HSE06 on r2SCAN geometries run on amorphous oxide of In and Ga in the atomic ratio 1:1, In atom (bonded to 5 O; 2.52 Å from the defect) at an O vacancy holding one H (charge +1; as H on metal; the missing O was bonded to 3 In; nearest metals In at 2.0 Å, In at 2.2 Å, In at 2.5 Å, Ga at 3.4 Å and In at 3.4 Å) (remark: such values missed their lab check, which had only other elements; a learned potential made the glass) finished: C_Q(¹¹⁵In) = 249 MHz
LAK on r2SCAN geometries run on amorphous In-Ga-Zn-O (In:Ga:Zn = 3:1:2), In atom (with a share of the trapped electrons; neighbours O at 2.15, 2.15, 2.20 and 2.54 Å; nearest metal Ga at 2.84 Å; 1.81 Å from the defect) at an O vacancy (charge 0; the missing O was bonded to 2 In and 1 Ga; nearest metals Ga at 1.5 Å, In at 1.8 Å, In at 2.5 Å, Ga at 3.4 Å and Zn at 3.5 Å) (remark: such values missed their lab check, which had only other elements; a learned potential made the glass) finished: C_Q(¹¹⁵In) = -283 MHz, EFG tensor asymmetry = 0.64
LAK on r2SCAN geometries run on amorphous oxide of In and Ga in the atomic ratio 2:1, In atom (neighbours O at 2.07, 2.10, 2.18, 2.24 and 2.26 Å; nearest metal Ga at 3.08 Å; 3.68 Å from the defect) at interstitial H (charge +1; as a hydroxyl; nearest metals Ga at 2.3 Å, Ga at 2.5 Å, In at 2.7 Å, In at 3.1 Å and In at 3.3 Å) (remark: such values missed their lab check, which had only other elements; a learned potential made the glass; includes a lasting rearrangement of the glass) finished: C_Q(¹¹⁵In) = 166 MHz, EFG tensor asymmetry = 0.36
LAK on r2SCAN geometries run on amorphous In-Ga-Zn-O (In:Ga:Zn = 4:2:3), In atom (bonded to 6 O at 2.11 to 2.34 Å), defect-free, quenched sample 4 (remark: such values missed their lab check, which had only other elements; a learned potential made the glass) finished: C_Q(¹¹⁵In) = 91 MHz
r2SCAN meta-GGA run on amorphous In-Ga-Zn-O (In:Ga:Zn = 2:1:2), In atom (bonded to 5 O; 3.31 Å from the defect) at interstitial H (charge -1; as H on metal; nearest metals Zn at 1.8 Å, In at 1.9 Å, Zn at 2.4 Å, In at 3.3 Å and Zn at 3.4 Å) (remark: such values missed their lab check, which had only other elements; a learned potential made the glass; usually not the lowest form at this charge) finished: C_Q(¹¹⁵In) = 363 MHz, EFG tensor asymmetry = 0.52
r2SCAN meta-GGA run on amorphous In-Ga-Zn-O (In:Ga:Zn = 2:1:3), In atom (bonded to 5 O; 3.90 Å from the defect) at an O vacancy holding one H (charge +1; as H on metal; the missing O was bonded to 1 In, 2 Ga and 1 Zn; nearest metals Ga at 1.8 Å, Zn at 2.0 Å, Ga at 2.3 Å, In at 2.6 Å and In at 3.3 Å) (remark: such values missed their lab check, which had only other elements; a learned potential made the glass) finished: C_Q(¹¹⁵In) = 280 MHz, EFG tensor asymmetry = 0.48
r2SCAN meta-GGA run on InGaZnO4 (amorphous, quench rate = 3 K/ps), In atom (bonded to 5 O; 3.54 Å from the defect) at interstitial H (charge +1; as a hydroxyl; nearest metals Ga at 2.3 Å, Zn at 2.4 Å, Zn at 2.5 Å, Ga at 2.6 Å and Zn at 3.2 Å) (remark: such values missed their lab check, which had only other elements; a learned potential made the glass) finished: C_Q(¹¹⁵In) = 259 MHz, EFG tensor asymmetry = 0.83
HSE06 on r2SCAN geometries run on amorphous In-Ga-Zn-O (In:Ga:Zn = 1:4:1), In atom (bonded to 5 O; 2.40 Å from the defect) at interstitial H (charge -1; as a hydroxyl; nearest metals Ga at 2.4 Å, In at 2.4 Å, Ga at 2.6 Å, Ga at 2.7 Å and Ga at 3.3 Å) (remark: such values missed their lab check, which had only other elements; a learned potential made the glass; metals trap two of the electrons, and in HSE06 such forms are almost never as stable as charge +1; includes a lasting rearrangement of the glass) finished: C_Q(¹¹⁵In) = -136 MHz
LAK on r2SCAN geometries run on a-In2O3, In atom (bonded to 6 O at 2.09 to 2.52 Å), defect-free, quenched sample 2 (remark: such values missed their lab check, which had only other elements; a learned potential made the glass) finished: C_Q(¹¹⁵In) = 319 MHz
r2SCAN meta-GGA run on amorphous In-Ga-Zn-O (In:Ga:Zn = 1:1:2), In atom (bonded to 5 O; to 6 O without the defect; 2.45 Å from the defect) at an O vacancy (charge 0; the missing O was bonded to 1 In, 1 Ga and 2 Zn; nearest metals Zn at 1.8 Å, Ga at 2.1 Å, In at 2.5 Å, Zn at 2.6 Å and Zn at 2.9 Å) (remark: such values missed their lab check, which had only other elements; a learned potential made the glass) finished: C_Q(¹¹⁵In) = 238 MHz, EFG tensor asymmetry = 0.84
r2SCAN meta-GGA run on amorphous In-Ga-Zn-O (In:Ga:Zn = 10:1:1), In atom (bonded to 7 O; to 6 O without the defect; 3.34 Å from the defect) at interstitial H (charge -1; as a hydroxyl; nearest metals In at 2.6 Å, In at 2.7 Å, In at 2.7 Å, In at 2.8 Å and In at 2.9 Å) (remark: such values missed their lab check, which had only other elements; a learned potential made the glass; it may ionize in a larger cell; metals trap two of the electrons, and in HSE06 such forms are almost never as stable as charge +1) finished: C_Q(¹¹⁵In) = 136 MHz, EFG tensor asymmetry = 0.62
LAK on r2SCAN geometries run on amorphous In-Ga-Zn-O (In:Ga:Zn = 1:2:1), In atom (bonded to 6 O at 2.14 to 2.36 Å), defect-free, quenched sample 2 (remark: such values missed their lab check, which had only other elements; a learned potential made the glass) finished: C_Q(¹¹⁵In) = 246 MHz
r2SCAN with semicore states run on amorphous In-Ga oxide (In:Ga = 3:1), In atom (bonded to 6 O at 2.13 to 2.34 Å), defect-free, quenched sample 3 (remark: such values missed their lab check, which had only other elements; a learned potential made the glass) finished: C_Q(¹¹⁵In) = 227 MHz
LAK on r2SCAN geometries run on amorphous oxide of In and Zn in the atomic ratio 2:1, In atom (bonded to 6 O at 2.09 to 2.50 Å), defect-free, quenched sample 1 (remark: such values missed their lab check, which had only other elements; a learned potential made the glass) finished: C_Q(¹¹⁵In) = -256 MHz
HSE06 on r2SCAN geometries run on amorphous In-Ga-Zn-O (In:Ga:Zn = 5:1:6), In atom (bonded to 6 O; 3.32 Å from the defect) at interstitial H (charge -1; as H on metal; nearest metals In at 1.8 Å, Zn at 2.2 Å, Zn at 2.5 Å, Zn at 3.2 Å and In at 3.3 Å) (remark: such values missed their lab check, which had only other elements; a learned potential made the glass; usually not the lowest form at this charge) finished: C_Q(¹¹⁵In) = 175 MHz
HSE06 on r2SCAN geometries run on amorphous In-Zn oxide (In:Zn = 1:1), In atom (bonded to 5 O; to 6 O without the defect; 2.29 Å from the defect) at an O vacancy (charge +2; the missing O was bonded to 4 In; nearest metals In at 2.3 Å, In at 2.3 Å, In at 2.3 Å, In at 2.5 Å and In at 3.3 Å) (remark: such values missed their lab check, which had only other elements; a learned potential made the glass; the structure isn't a minimum in HSE06; includes a lasting rearrangement of the glass) finished: C_Q(¹¹⁵In) = 301 MHz
r2SCAN meta-GGA run on amorphous In-Ga-Zn oxide (In:Ga:Zn = 2:2:1), In atom (bonded to 6 O; 3.91 Å from the defect) at interstitial H (charge +1; as a hydroxyl; nearest metals Ga at 2.4 Å, Zn at 2.5 Å, Ga at 2.5 Å, Ga at 2.8 Å and In at 2.9 Å) (remark: such values missed their lab check, which had only other elements; a learned potential made the glass; includes a lasting rearrangement of the glass; the sign means little, as η is near 1) finished: C_Q(¹¹⁵In) = -120 MHz, EFG tensor asymmetry = 0.98
LAK on r2SCAN geometries run on amorphous oxide of In and Zn in the atomic ratio 5:1, In atom (bonded to 4 O at 2.04 to 2.09 Å), defect-free, quenched sample 1 (remark: such values missed their lab check, which had only other elements; a learned potential made the glass) finished: C_Q(¹¹⁵In) = 165 MHz
HSE06 on r2SCAN geometries run on amorphous In-Ga-Zn oxide (In:Ga:Zn = 2:1:1), In atom (bonded to 6 O; 3.20 Å from the defect) at interstitial H (charge -1; as a hydroxyl; nearest metals In at 2.5 Å, Zn at 2.6 Å, Ga at 2.6 Å, In at 2.6 Å and In at 3.0 Å) (remark: such values missed their lab check, which had only other elements; a learned potential made the glass; it may ionize in a larger cell; metals trap two of the electrons, and in HSE06 such forms are almost never as stable as charge +1; includes a lasting rearrangement of the glass) finished: C_Q(¹¹⁵In) = -152 MHz
HSE06 on r2SCAN geometries run on amorphous In-Ga-Zn oxide (In:Ga:Zn = 5:1:3), In atom (bonded to 6 O at 2.07 to 2.31 Å), defect-free, quenched sample 3 (remark: such values missed their lab check, which had only other elements; a learned potential made the glass) finished: C_Q(¹¹⁵In) = 270 MHz
HSE06 on r2SCAN geometries run on amorphous oxide of In and Ga in the atomic ratio 1:5, In atom (bonded to 6 O; to 5 O without the defect; 4.00 Å from the defect) at an O vacancy holding one H (charge +1; as H on metal; the missing O was bonded to 3 Ga; nearest metals Ga at 2.0 Å, Ga at 2.2 Å, Ga at 2.7 Å, Ga at 3.0 Å and Ga at 3.3 Å) (remark: such values missed their lab check, which had only other elements; a learned potential made the glass; includes a lasting rearrangement of the glass) finished: C_Q(¹¹⁵In) = 221 MHz
r2SCAN meta-GGA run on amorphous In-Ga-Zn-O (In:Ga:Zn = 4:1:1), In atom (bonded to 6 O; to 5 O without the defect; 3.63 Å from the defect) at interstitial H (charge -1; as H on metal; nearest metals In at 1.8 Å, In at 2.5 Å, In at 2.9 Å, Zn at 3.3 Å and Zn at 3.5 Å) (remark: such values missed their lab check, which had only other elements; a learned potential made the glass; usually not the lowest form at this charge; includes a lasting rearrangement of the glass) finished: C_Q(¹¹⁵In) = -190 MHz, EFG tensor asymmetry = 0.68